DFT results

## monoclinic hafnium oxide (#14), tantalum in an interstitial position (Ta_i), charge -2, spin 1/2, about C1 symmetry, nucleus: Hf with 7 O at 2.11 to 2.27 Å, 3.23 Å from the atom with the most spin
r²SCAN on HSE06 geometries results
remark: hardly checked against measurements for such a metal; this charge is never the stable one; the orbital term is left out, and may be large; the isotropic part lacks core polarization
A_iso(¹⁷⁷Hf): 0.30 MHz
¹⁷⁷Hf anisotropic hyperfine parameter b (A∥ = a + 2b): 3.88 MHz